HISS run on vanadium(II) chloride (#12), +1.5% shear, axes [010] and [001] finished: calculated energy band gap = 5.4 eV
HSE06 run on YAu2Si2 (I4/mmm) finished: calculated energy band gap = 0.0 eV
HSE06+D3(BJ) run on Hf4N4At3Br (#42) finished: calculated energy band gap = 2.1 eV
PBEsol run on ordered Sc0.5Al0.5N (#156), -1.5% strain applied along the [11-20] axis finished: calculated energy band gap = 3.1 eV
HSE06 run on Li2MgZnBi2 (P-4m2), on the lattice of Li2MgZnSb2 finished: calculated energy band gap = 0.7 eV
HSE06 run on RbYSe2 (R3m) finished: calculated energy band gap = 3.0 eV
HSEsol run on BaCdPt2Al (#119), same cell size and shape as BaCdPt2In finished: calculated energy band gap = 0.0 eV
HSE06 run on Mg4ZnSSeTe3 (#8) finished: calculated energy band gap = 2.4 eV
M06-SX run on Hg2MnZnS2Se2 (#1), biaxially strained by +3% in the (001) plane finished: calculated energy band gap = 1.4 eV
LDA run on Nb5WSn2 (#115) finished: calculated energy band gap = 0.0 eV
r2SCAN run on TiPdB (#164) finished: calculated energy band gap = 0.0 eV
evGW@r2SCAN run on InGaScAsS3 (Cm) finished: calculated energy band gap = 2.1 eV
HSE06 run on tetragonal potassium azide (#140), -1% strain applied along the [100] axis finished: calculated energy band gap = 5.6 eV
r2SCAN run on Ag4S3O3 (#1), biaxially strained by -2% in the (100) plane finished: calculated energy band gap = 0.3 eV
HSE06 run on HfO2 (P42/nmc), +1.5% biaxial strain in the (110) plane finished: calculated energy band gap = 6.4 eV [lab value: unstrained HfO2 (phase not stated): band gap = 5.8 eV (approximate)]
PBE0 run on Ga3AlSbAs3 (#6) finished: calculated energy band gap = 1.6 eV
DD-r2SCANH run on KBr2 (#166) finished: calculated energy band gap = 4.0 eV
PBEsol run on Rb2SiP2 (Ibam), on the lattice of K2SiP2 finished: calculated energy band gap = 1.2 eV
HSE12s run on B3N2As (#119), under 7.5 GPa pressure finished: calculated energy band gap = 1.6 eV
HISS+SOC run on RhCuAl6 (#123) finished: calculated energy band gap = 0.0 eV
HSE06 run on Zr6C2N (#162) finished: calculated energy band gap = 0.0 eV
PBEsol+U run on SrCu3O4 (#65) finished: calculated energy band gap = 0.0 eV
PBEsol run on Zn2SnSiSb2P2 (#1) finished: calculated energy band gap = 0.5 eV
vdW-DF run on indium tantalate (#12) finished: calculated energy band gap = 3.6 eV